{"formula": "amorphous mixed oxide of indium, gallium and zinc in the atomic proportions 3:2:1", "case": "O atom (bonded to 2 Ga and 1 Zn; 3.82 Å from the defect) at an O vacancy (charge 0; the missing O was bonded to 3 In and 1 Zn; nearest metals In at 1.9 Å, Zn at 1.9 Å, In at 2.1 Å, In at 3.2 Å and Zn at 3.5 Å)", "xc": "r²SCAN", "remark": "such values missed their lab check; a learned potential made the glass; it may ionize in a larger cell", "C_Q (e²qQ/h) of ¹⁷O [MHz]": 5.02, "quadrupole asymmetry parameter η": 0.63}
{"formula": "amorphous mixed oxide of indium, gallium and zinc in the atomic proportions 2:1:3", "case": "O atom (bonded to 3 In and 1 Zn; to 3 In without the defect; 3.67 Å from the defect) at interstitial H (charge +1; as a hydroxyl; nearest metals Zn at 2.5 Å, Zn at 2.5 Å, Zn at 2.6 Å, In at 2.7 Å and In at 3.2 Å)", "xc": "r²SCAN", "remark": "such values missed their lab check; a learned potential made the glass; includes a lasting rearrangement of the glass", "C_Q (e²qQ/h) of ¹⁷O [MHz]": 1.17, "quadrupole asymmetry parameter η": 0.56}
{"formula": "indium gallium oxide (amorphous, 1 In per 5 Ga)", "case": "O atom (bonded to 3 Ga; 3.65 Å from the defect) at an O vacancy holding one H (charge -1; as H on metal; the missing O was bonded to 3 Ga; nearest metals Ga at 1.8 Å, Ga at 1.8 Å, Ga at 2.0 Å, Ga at 3.3 Å and Ga at 3.6 Å)", "xc": "r²SCAN", "remark": "such values missed their lab check; a learned potential made the glass; metals trap two of the electrons, and in HSE06 such forms are almost never as stable as charge +1", "C_Q (e²qQ/h) of ¹⁷O [MHz]": 6.75, "quadrupole asymmetry parameter η": 0.15}
{"formula": "gallium zinc oxide (amorphous, 2 Ga per 1 Zn)", "case": "O atom (bonded to 3 Ga and 1 Zn; 3.81 Å from the defect) at an O vacancy holding two H (charge +2; as one H on metal and a hydroxyl; the missing O was bonded to 2 Ga and 2 Zn; nearest metals Ga at 1.7 Å, Ga at 2.3 Å, Zn at 2.4 Å, Zn at 2.5 Å and Ga at 3.5 Å)", "xc": "LAK on r2SCAN geometries", "remark": "such values missed their lab check; a learned potential made the glass", "C_Q (e²qQ/h) of ¹⁷O [MHz]": 3.74}
{"formula": "amorphous In-Ga-Zn oxide (In:Ga:Zn = 2:3:1)", "case": "O atom (bonded to 3 In and 1 Ga; 3.30 Å from the defect) at an O vacancy with one H 4.2 Å away (charge -1; as H on metal; the missing O was bonded to 2 In and 2 Ga; the metals nearest to the vacant site are In at 1.6 Å, Zn at 1.8 Å, Ga at 1.9 Å, Ga at 3.1 Å and Ga at 3.6 Å)", "xc": "LAK on r2SCAN geometries", "remark": "such values missed their lab check; a learned potential made the glass; it may ionize in a larger cell; metals trap two of the electrons, and in HSE06 such forms are almost never as stable as charge +1", "C_Q (e²qQ/h) of ¹⁷O [MHz]": -1.74}
{"formula": "indium gallium oxide (amorphous, 2 In per 1 Ga)", "case": "O atom (bonded to 2 In and 2 Ga; 3.15 Å from the defect) at an O vacancy (charge 0; the missing O was bonded to 2 In and 1 Ga; nearest metals Ga at 1.5 Å, In at 1.9 Å, In at 2.4 Å, In at 3.2 Å and Ga at 3.3 Å)", "xc": "LAK on r2SCAN geometries", "remark": "such values missed their lab check; a learned potential made the glass", "C_Q (e²qQ/h) of ¹⁷O [MHz]": 4.60}
{"formula": "amorphous mixed oxide of indium, gallium and zinc in the atomic proportions 3:1:1", "case": "O atom (bonded to 2 In and 2 Ga; 2.80 Å from the defect) at an O vacancy (charge +2; the missing O was bonded to 1 In and 2 Ga; nearest metals Ga at 2.1 Å, Ga at 2.2 Å, In at 2.8 Å, In at 3.4 Å and In at 3.5 Å)", "xc": "r²SCAN", "remark": "such values missed their lab check; a learned potential made the glass", "C_Q (e²qQ/h) of ¹⁷O [MHz]": 2.52, "quadrupole asymmetry parameter η": 0.57}
{"formula": "indium zinc oxide (amorphous, 2 In per 1 Zn)", "case": "O atom (bonded to 3 In and 1 Zn at 2.06 to 2.18 Å), undefected host, quenched structure no. 5", "xc": "r²SCAN", "remark": "such values missed their lab check; a learned potential made the glass", "C_Q (e²qQ/h) of ¹⁷O [MHz]": -2.83, "quadrupole asymmetry parameter η": 0.24}
{"formula": "indium zinc oxide (amorphous, 1 In per 2 Zn)", "case": "O atom (bonded to 2 In and 2 Zn; to 2 In and 3 Zn without the defect; 3.30 Å from the defect) at an O vacancy (charge 0; the missing O was bonded to 1 In and 3 Zn; nearest metals Zn at 1.7 Å, In at 2.4 Å, Zn at 2.4 Å, Zn at 2.7 Å and Zn at 3.0 Å)", "xc": "HSE06 on r2SCAN geometries", "remark": "such values missed their lab check; a learned potential made the glass", "C_Q (e²qQ/h) of ¹⁷O [MHz]": 1.94}
{"formula": "amorphous mixed oxide of indium, gallium and zinc in the atomic proportions 1:4:1", "case": "O atom (bonded to 1 In and 2 Ga; 3.12 Å from the defect) at an O vacancy (charge 0; the missing O was bonded to 2 Ga; nearest metals Ga at 1.7 Å, Ga at 1.7 Å, Zn at 2.7 Å, Ga at 2.9 Å and Zn at 3.1 Å)", "xc": "r²SCAN", "remark": "such values missed their lab check; a learned potential made the glass", "C_Q (e²qQ/h) of ¹⁷O [MHz]": 5.44, "quadrupole asymmetry parameter η": 0.65}
{"formula": "amorphous mixed oxide of indium, gallium and zinc in the atomic proportions 1:2:1", "case": "O atom (bonded to 2 In, 1 Ga and 1 Zn; 2.50 Å from the defect) at interstitial H (charge +1; as a hydroxyl; nearest metals Ga at 2.4 Å, Ga at 2.8 Å, Ga at 2.8 Å, Zn at 2.8 Å and Ga at 2.9 Å)", "xc": "r²SCAN", "remark": "such values missed their lab check; a learned potential made the glass; includes a lasting rearrangement of the glass", "C_Q (e²qQ/h) of ¹⁷O [MHz]": 3.86, "quadrupole asymmetry parameter η": 0.15}
{"formula": "gallium zinc oxide (amorphous, 1 Ga per 1 Zn)", "case": "O atom (bonded to 2 Ga and 1 Zn; 3.21 Å from the defect) at interstitial H (charge -1; as H on metal; nearest metals Zn at 1.6 Å, Zn at 1.8 Å, Ga at 2.9 Å, Zn at 3.2 Å and Zn at 3.3 Å)", "xc": "r²SCAN", "remark": "such values missed their lab check; a learned potential made the glass; usually not the lowest form at this charge", "C_Q (e²qQ/h) of ¹⁷O [MHz]": 5.41, "quadrupole asymmetry parameter η": 0.23}
{"formula": "gallium zinc oxide (amorphous, 5 Ga per 1 Zn)", "case": "O atom (bonded to 2 Ga and 1 Zn at 1.82 to 1.95 Å) (the lower in coupling of 2 such), undefected host, quenched structure no. 8", "xc": "HSE06 on r2SCAN geometries", "remark": "such values missed their lab check; a learned potential made the glass", "C_Q (e²qQ/h) of ¹⁷O [MHz]": 5.45}
{"formula": "indium gallium oxide (amorphous, 1 In per 1 Ga)", "case": "O atom (bonded to 1 In and 2 Ga at 1.89 to 2.12 Å), undefected host, quenched structure no. 7", "xc": "r²SCAN", "remark": "such values missed their lab check; a learned potential made the glass", "C_Q (e²qQ/h) of ¹⁷O [MHz]": 4.76, "quadrupole asymmetry parameter η": 0.35}
{"formula": "amorphous In-Ga oxide (In:Ga = 3:1)", "case": "O atom (bonded to 3 In and 1 Ga; 2.88 Å from the defect) at an O vacancy (charge +2; the missing O was bonded to 4 In; nearest metals In at 2.5 Å, In at 2.6 Å, In at 2.7 Å, In at 2.8 Å and Ga at 2.9 Å)", "xc": "r²SCAN", "remark": "such values missed their lab check; a learned potential made the glass; the sign means little, as η is near 1", "C_Q (e²qQ/h) of ¹⁷O [MHz]": -3.07, "quadrupole asymmetry parameter η": 0.95}
{"formula": "amorphous mixed oxide of indium, gallium and zinc in the atomic proportions 1:3:6", "case": "O atom (bonded to 1 Ga and 2 Zn; 2.82 Å from the defect) at an O vacancy (charge +2; the missing O was bonded to 2 Ga and 1 Zn; nearest metals Ga at 2.0 Å, Zn at 2.5 Å, Zn at 3.1 Å, Ga at 3.2 Å and Zn at 3.4 Å)", "xc": "r²SCAN", "remark": "such values missed their lab check; a learned potential made the glass; includes a lasting rearrangement of the glass", "C_Q (e²qQ/h) of ¹⁷O [MHz]": 5.28, "quadrupole asymmetry parameter η": 0.51}